Computed values

With r2SCAN+U shifted to the HSE06 gap, we obtain for Ca2Fe(PO4)2·4H2O (space group P-1) a RI (long-wavelength limit) of 1.64, an optical permittivity ε_opt of 2.68, a refractive index at 589 nm of 1.65, a long-wavelength birefringence of 0.035, a double refraction for 589 nm light of 0.036 and an Abbe number Vd of 67. As measured, it has a refractive index of 1.613 (anapaite, at 589 nm, single listed index).
Calculations on VPd2Te4 (space group C2/m) with r2SCAN yield a number of electrons in occupied 4d states per Pd atom of 9.2, an occupied Pd 4d band center relative to the Fermi level of -3.48 eV, a number of electrons in occupied 3d states per V atom of 3.9, an occupied V 3d band center relative to the Fermi level of -1.71 eV, a number of electrons in occupied 5s states per Te atom of 1.8 and an occupied Te 5s band center relative to the Fermi level of -11.86 eV.
Calculations on Cu2PtPd (space group P4/mmm) with r2SCAN yield a number of electrons in occupied 4d states per Pd atom of 9.4, an occupied Pd 4d band center relative to the Fermi level of -2.66 eV, a number of electrons in occupied 5d states per Pt atom of 9.2, an occupied Pt 5d band center relative to the Fermi level of -2.83 eV, a number of electrons in occupied 3d states per Cu atom of 9.7 and an occupied Cu 3d band center relative to the Fermi level of -2.23 eV.
Calculations on BiTlP2S6 (space group P2_1) with r2SCAN yield a number of electrons in occupied 3p states per P atom of 2.9, a number of electrons in occupied 3p states per S atom of 4.5 and a centroid of the occupied S 3p PDOS (E_VBM = 0) of -2.33 eV.